GaAl3As2Sb2 (P3m1), +1.12% shear strain between [0001] and [11-20] by GGA-PBEsol → lowest optical phonon frequency at Γ (imaginary shown as negative) 40.82 1/cm